Crystal  Space group  System  Functional  Electron affinity (EA) [eV]
AlScN2  P4/mmm  (110) face, 6.5 Å thick layer  DFT-PBE  2.43
AlGaInAs3  P3m1  (11-20) face, 8.3 Å thick layer  DFT-HSE06  3.71